Computed values

| crystal | space group | system | functional | remark | formation energy per atom [eV per atom] |
|---|---|---|---|---|---|
| rock-salt zirconium monosulfide | - | - | GGA-PBEsol | - | -1.53 |
| HfZrW2C4 | P2/m | - | AM05 | doubtful: it includes the strain energy of another functional's geometry | -0.48 |
| CoCr | R-3m | - | RPA@r2SCAN | - | 0.20 |
| MoTaSi$_{2}$C$_{4}$ | P3m1 | P3m1 order with 30% unlike pairs | GGA-PBEsol | - | 0.19 |
| SnCu$_{2}$Sb | P-6m2 | - | HSE | doubtful: it includes the strain energy of another functional's geometry | -0.02 |
| Mo$_{3}$Se$_{5}$Te | Cm | - | rev-vdW-DF2 | - | -0.60 |
| SnNi$_{6}$Cr | P4/mmm | - | PET-OMat-S (machine-learned potential) | - | -0.08 |
| niobium diarsenide | C2/m | started as C2 | r²SCAN | - | -0.62 |
| Pb$_{2}$Cd$_{2}$S$_{2}$SeTe | Amm2 | - | DFT-LDA | doubtful: it includes the strain energy of another functional's geometry | -0.37 |
| Cd$_{2}$Pb$_{2}$S$_{3}$Te | P4mm | - | SCAN | doubtful: it includes the strain energy of another functional's geometry | -0.49 |
| Ga$_{2}$AgPSe$_{2}$ | I-4m2 | - | PET-OMAD-S (machine-learned potential) | - | -0.39 |
| In$_{3}$Au$_{4}$Mn | I4/mmm | - | r²SCAN | doubtful: it includes the strain energy of another functional's geometry | -0.17 |
| Mg$_{4}$Sn$_{4}$Te$_{3}$Se$_{5}$ | Cmm2 | - | PET-OMat-S (machine-learned potential) | doubtful: it includes the strain energy of another functional's geometry | -0.66 |
| Fe$_{2}$RhRuP$_{4}$ | Pm | - | GGA-PBEsol | - | -0.73 |
| In2BiTe | R-3m | - | GGA-PBEsol | - | -0.11 |
| CoWGe | Pnma | - | GGA-PBEsol | - | -0.08 |
| Hf3ZrSe8 | R-3m | - | BEEF-vdW | doubtful: it includes the strain energy of another functional's geometry | -1.31 |
| BiRu$_{2}$O$_{6}$ | P-31m | - | DFT-LDA | doubtful: it includes the strain energy of another functional's geometry | -1.34 |
| ordered Al$_{2}$Te$_{1.5}$S$_{1.5}$ | Cm | - | vdW-DF-C09 | - | -0.83 |
| CdBe$_{4}$Te$_{5}$ | I-4m2 | - | PET-OMat-S+D3(BJ) (machine-learned potential) | - | -0.29 |
| CrCa$_{3}$N$_{3}$ | Cmcm | - | PET-OMat-S (machine-learned potential) | - | -0.98 |
| Sc2CoAlGe | C2/m | - | r²SCAN | - | -0.65 |
| Nb2NiAl3 | R-3m | - | GGA-PBEsol | - | -0.50 |
| SnTi$_{2}$ | P6$_{3}$/mmc | - | HSE | - | -0.38 |